DFT results

With r2SCAN+rVV10, we obtain for a single Si atom adsorbed on a suspended 2H-MoSe2 monolayer (remark: the same atoms are lower as another defect; such values missed their lab check) a charge-state transition level (0/1+) referenced to the VBM of 0.74 eV, a donor ionization energy (0/1+) of 0.83 eV and a charge-state transition energy E(+1/0) on the absolute vacuum scale of -4.84 eV.

With r2SCAN+rVV10 with HSE06 band edges + a hydrogenic model with r2SCAN's band mass, we obtain for magnesium replacing arsenic (Mg_{As}) in arsenic(III) selenide (As2Se3) (C2/m) (on the 4i site with 6 Se neighbours at a mean 2.68 Å) (remark: this method missed its lab check) an acceptor ionization energy (1-/0) of 0.00 eV and a charge-state transition level (1-/0) under the CBM of 1.06 eV.

With HSE06 hybrid DFT, we obtain for In on Ga's site next to a vacancy of N in wurtzite GaN (P63mc) (net spin 1 μB at charge +2 and 0 μB at charge +1) a charge-state transition level (1+/2+) referenced to the VBM of 0.08 eV and a charge-state transition level (1+/2+) under the CBM of 3.13 eV.

Calculations on selenium replacing oxygen (Se_{O}) in sapphire (aluminium oxide) (net spin 0 μB at charge +2 and 1 μB at charge +1) with r2SCAN meta-GGA (remark: one charge is never the lowest (negative U); this method missed its lab check) yield a charge-state transition level (1+/2+) referenced to the VBM of 1.38 eV and a charge-state transition level (1+/2+) under the CBM of 5.77 eV.

With HSE06 hybrid DFT, we obtain for O adatom on a freestanding GaS monolayer (remark: the same atoms are lower as another defect; such values missed their lab check) an acceptor ionization energy (1-/0) of 3.42 eV, a charge-state transition level (1-/0) under the CBM of -0.18 eV and a charge-state transition energy E(0/-1) on the absolute vacuum scale of -3.35 eV.

With G₀W₀@r2SCAN + r2SCAN relaxation energies, we obtain for silicon in an interstitial position (Si_{i}) in 2H-aluminium nitride (remark: a lower state may be missing; the host's gap may be too narrow; not converged with the cell's size; not checked against measurements) an acceptor ionization energy (1-/0) of 4.41 eV and a charge-state transition level (2-/1-) referenced to the VBM of 5.08 eV.

With r2SCAN+rVV10 + spin-orbit coupling, we obtain for a single Sn atom adsorbed on a suspended 2H-MoS2 monolayer (remark: such values missed their lab check) a charge-state transition level (1+/2+) referenced to the VBM of -0.12 eV, a charge-state transition level (1+/2+) under the CBM of 1.85 eV, a charge-state transition energy E(+2/+1) on the absolute vacuum scale of -6.24 eV, a charge-state transition level (0/1+) referenced to the VBM of 0.97 eV, a donor ionization energy (0/1+) of 0.76 eV and a charge-state transition energy E(+1/0) on the absolute vacuum scale of -5.15 eV.

With G₀W₀@r2SCAN + r2SCAN+rVV10 relaxation energies, we obtain for interstitial Ni in GeAsSe (Pnna) (remark: a lower state may be missing; less sure for a partly filled d or f shell; not converged with the cell's size; not checked against measurements) a charge-state transition level (0/1+) referenced to the VBM of 1.04 eV.

Calculations on Er on W's site in 2H-WS2 (P63/mmc) with HSE06 hybrid DFT (remark: a charge may not be stable; not checked against measurements; 4f levels left out) yield a charge-state transition level (3-/2-) referenced to the VBM of 1.58 eV and a charge-state transition level (3-/2-) under the CBM of 0.01 eV.

Calculations on tin replacing silicon (Sn_{Si}) in β-trisilicon tetranitride (net spin 1 μB at charge -1 and 0 μB at charge -2) with r2SCAN meta-GGA (remark: one charge is never the lowest (negative U); it has rearranged away from the named sites; this method missed its lab check) yield a charge-state transition level (2-/1-) referenced to the VBM of 2.63 eV and a charge-state transition level (2-/1-) under the CBM of 2.36 eV.

With HSE06 hybrid DFT, we obtain for gold replacing silicon (Au_{Si}) in 4H-carborundum (P6_3mc) (on the 2b site with 4 C neighbours at a mean 1.89 Å) (remark: spin-orbit coupling matters here, and is left out; less sure for a partly filled d or f shell; the host's gap may be too narrow) a charge-state transition level (0/1+) referenced to the VBM of 0.50 eV, a donor ionization energy (0/1+) of 2.64 eV, an acceptor ionization energy (1-/0) of 1.53 eV, a charge-state transition level (1-/0) under the CBM of 1.61 eV, a charge-state transition level (2-/1-) referenced to the VBM of 2.17 eV and a charge-state transition level (2-/1-) under the CBM of 0.97 eV.

With HSE06 hybrid DFT, we obtain for ruthenium in an interstitial position (Ru_{i}) in zinc telluride (ZnTe) (F-43m) (remark: a lower state may be missing; spin-orbit coupling matters here, and is left out; less sure for a partly filled d or f shell; a charge may not be stable; this method missed its lab check) a charge-state transition level (1+/2+) referenced to the VBM of 0.26 eV, a charge-state transition level (1+/2+) under the CBM of 2.06 eV, a charge-state transition level (2-/0) referenced to the VBM of 2.27 eV and a charge-state transition level (2-/0) under the CBM of 0.05 eV.